[DFT (r2SCAN)] diffusion of the Ti self-interstitial along the (131) twin boundary in C54 TiSi2, with a the shortest axis and c the longest (remark: not checked against measurements; a path might leave an antisite behind): migration barrier Em, [10-1] direction = 1.77 eV
[PBEsol on r2SCAN geometries] cubic TiN [Fm-3m, cubic], vacancy-assisted molybdenum migration, substitutional on the Ti site, paired with V_Ti (remark: not checked against measurements; activation energies built on it missed their lab check): migration barrier in all three dimensions = 4.42 eV, highest saddle-point energy for solute jumps, relative to the most stable solute–vacancy pair = 4.42 eV
[DFT (PBEsol)] cubic C [Fd-3m, cubic], diffusion of interstitial magnesium, path: the lowest for long-range travel, charge +2: Em = 1.95 eV
[hybrid DFT (HSE06)] 3C-SiC [F-43m], Ag migration by the interstitial mechanism, path: the lowest for long-range travel, charge +1 (remark: not checked against measurements): Em = 1.11 eV
[RPBE] Ni, ruthenium–vacancy pair moving on the nickel sublattice, path: the lowest for long-range travel: Em = 1.32 eV
[DFT (r2SCAN)] MgO, diffusion of interstitial carbon, path: the lowest for long-range travel, charge +4 (remark: not checked against measurements): Em = 2.64 eV, migration volume ΔVm = ∂Em/∂P = 5.0 Å³, minimum ∂Em/∂ε_biax over orientations, (001) plane, tensile strain positive = -299 meV/%, strain derivative of the migration barrier for biaxial strain in the (001) plane (tensile positive), maximum over orientations = 41 meV/%, (∂Em/∂ε)_min over orientations, uniaxial stress along [110], tension positive = -214 meV/%, maximum strain derivative of the migration barrier over orientations, uniaxial stress along [110] (tensile strain positive) = 24 meV/%
[DFT (r2SCAN)] orthorhombic NiSi [Pnma, orthorhombic], Ni_Si-V_Si pair (remark: this method missed its lab check on diffusion in compounds; its lowest form is Ni vacancy plus 2 × Ni on Si's site; a lower path may exist; uses lower magnetic states in which it wasn't relaxed): a-axis diffusion barrier = 1.45 eV, Qa (E_f + Em), stoichiometric crystal at 300 °C = 4.75 eV, Em (∥ a) from the lowest metastable minimum on the path = 1.32 eV, saddle-point energy relative to the unreconstructed defect, along a = 1.38 eV, migration energy Em (∥ c) = 1.56 eV, Ea of diffusion along [001], formation energy included, stoichiometric material at 300 °C = 4.86 eV
[HSE06 on r2SCAN geometries] cubic TaC [Fm-3m, cubic], vacancy-assisted molybdenum migration, substitutional on the Ta site, paired with V_Ta (remark: not checked against measurements; a lower path may be missing; a hybrid on so coarse a k-mesh is unreliable in a metal; activation energies built on it missed their lab check): migration barrier in all three dimensions = 5.17 eV
[DFT (PBEsol)] Au [Fm-3m], W migration by the vacancy mechanism, path: the lowest for long-range travel, on Au's site, paired with a vacancy of Au: Em = 1.89 eV
[hybrid DFT (HSE06)] monoclinic ZrO2 [P21/c], Ge migration by the vacancy mechanism, path: the lowest for long-range travel along one line, on Zr's site, paired with a vacancy of Zr, charge -4 (remark: not checked against measurements): Em = 2.71 eV
[RPBE on r2SCAN geometries] W2C [P-31m], Cu migration by the vacancy mechanism, on W's site, paired with a vacancy of W (remark: not checked against measurements; activation energies built on it missed their lab check): activation energy for migration in the [001] direction = 2.76 eV, upper-bound activation energy for migration in three dimensions = 3.00 eV, highest saddle-point energy for solute jumps, relative to the most stable solute–vacancy pair = 2.48 eV
[PBEsol on r2SCAN geometries] hexagonal WC [P-6m2, hexagonal], diffusion of interstitial molybdenum (remark: not checked against measurements): migration energy in the (001) plane = 2.43 eV, upper-bound activation energy for migration in three dimensions = 4.03 eV, E_sol of Mo at the highest saddle point (μ_Mo = E_bulk) = 13.43 eV
[RPBE on r2SCAN geometries] tetragonal TiTaN2 [I41/amd, tetragonal], vacancy-assisted aluminum migration, ordered compound, not a random alloy, X_N–V_N pair (X = migrating atom) (remark: not checked against measurements; activation energies built on it missed their lab check): activation energy for migration in the [010] direction = 1.62 eV, upper-bound activation energy for migration in three dimensions = 1.64 eV, highest saddle-point energy for solute jumps, relative to the most stable solute–vacancy pair = 1.07 eV
[DFT (r2SCAN)] Ni surface vacancy on CsCl-structured NiAl(110) with mixed Al–Ni termination, without surface reconstruction (remark: this method missed its lab check on pure metals' adatoms): hopping barrier along [001] = 2.16 eV, diffusion activation energy Q = E_f + Em along [001], stoichiometric crystal at 300 °C = 2.89 eV, migration energy barrier transverse to [001] = 1.90 eV, diffusion activation energy Q = E_f + Em across [001], stoichiometric crystal at 300 °C = 2.63 eV
[DFT (r2SCAN)] AlN, calcium–vacancy pair moving on the aluminum sublattice, path: the lowest for long-range travel within one plane, charge -4 (remark: the pair may not be bound; not checked against measurements): Em = 2.64 eV, migration volume ΔVm = ∂Em/∂P = -1.4 Å³, dE_m/dε for in-plane biaxial strain, (001) plane (ε > 0 in tension) = 68 meV/%, (∂Em/∂ε)_min over orientations, uniaxial stress along [100], tension positive = -64 meV/%, maximum strain derivative of the migration barrier over orientations, uniaxial stress along [100] (tensile strain positive) = 134 meV/%
[DFT (PBEsol)] zinc-blende GaAs [F-43m], F migration by the interstitial mechanism, path: the lowest for long-range travel, charge -1: Em = 0.90 eV